{"formula": "La/BP(001) Schottky contact", "xc": "r2SCAN with HSE06 band edges", "remark": "this method failed a lab check: a barrier's change between two contacts on one III–V crystal; this method failed a lab check: a barrier's change between two nitrides or other such compounds on Si or Ge", "electron injection barrier [eV]": 0.831, "hole injection barrier [eV]": 1.12}
{"formula": "Ni₂Si/ZnTe(110) Schottky contact", "xc": "r2SCAN with HSE06 band edges", "remark": "this method failed a lab check: a barrier's change between two contacts on one III–V crystal; this method failed a lab check: a barrier's change between two nitrides or other such compounds on Si or Ge", "electron injection barrier [eV]": 1.05, "hole injection barrier [eV]": 0.906}
{"formula": "R3̄m Bi(0001)/Fddd RuGa₂(001)", "xc": "r2SCAN+rVV10 with HSE06 band edges", "remark": "this method failed a lab check: a barrier's change between two metals on one substrate", "electron injection barrier [eV]": 0.851, "hole injection barrier [eV]": -0.262}
{"formula": "Fm3̄m Cu(100)/Pm3̄m RbAu(100)", "xc": "r2SCAN+rVV10 with HSE06 band edges", "remark": "this method failed a lab check: a barrier's change between two metals on one substrate", "electron injection barrier [eV]": -0.0707, "hole injection barrier [eV]": 0.251}
{"formula": "Pm3̄m SrMg(100)/I4/mmm Ba₃In₂O₆(001)", "xc": "r2SCAN+rVV10 with HSE06 band edges", "remark": "this method failed a lab check: a barrier's change between two metals on one substrate", "electron injection barrier [eV]": -0.382, "hole injection barrier [eV]": 2.50}
{"formula": "I4/mmm HfH₂(101)/Pca2₁ ZrO₂(100)", "xc": "r2SCAN+rVV10 with HSE06 band edges", "remark": "this method failed a lab check: a barrier's change between two metals on one substrate", "electron injection barrier [eV]": 1.20, "hole injection barrier [eV]": 4.30}
{"formula": "Fm3̄m Pt(100)/P4̄m2 CdZnTe₂(001) [zincblende (100)]", "xc": "r2SCAN+rVV10 with HSE06 band edges", "remark": "this method failed a lab check: a barrier's change between two metals on one substrate", "electron injection barrier [eV]": 1.01, "hole injection barrier [eV]": 0.524}
{"formula": "Tl(0001)–Al₂O₃(011̄2) (corundum structure) interface", "xc": "r2SCAN+rVV10 with HSE06 band edges", "electron injection barrier [eV]": 3.70}
{"formula": "P21/c MoO2(010) on P21/c La2SiO5(010)", "xc": "r2SCAN+rVV10 with HSE06 band edges", "remark": "this method failed a lab check: a barrier's change between two metals on one substrate", "electron injection barrier [eV]": 3.49, "hole injection barrier [eV]": 2.75}
{"formula": "P6₃/mmc AuSn(101̄1)/R3̄m KPrTe₂(101̄4)", "xc": "r2SCAN+rVV10 with HSE06 band edges", "remark": "this method failed a lab check: a barrier's change between two metals on one substrate; 4f levels left out", "electron injection barrier [eV]": 0.578, "hole injection barrier [eV]": 1.02}
{"formula": "P6₃/mmc Cr₂AlC(0001)/I4/mmm SnF₄(001)", "xc": "r2SCAN+rVV10 with HSE06 band edges", "remark": "this method failed a lab check: a barrier's change between two metals on one substrate", "electron injection barrier [eV]": 0.0603, "hole injection barrier [eV]": 5.48}
{"formula": "amorphous Sc0.6Ti0.4O1.24N0.31 on 4H-SiC", "xc": "r2SCAN with hybrid band edges", "remark": "a learned potential made the glass; this method failed a lab check: barrier for electrons", "conduction band offset (Sc₀.₆Ti₀.₄O₁.₂₄N₀.₃₁ relative to 4H-SiC) [eV]": -0.369}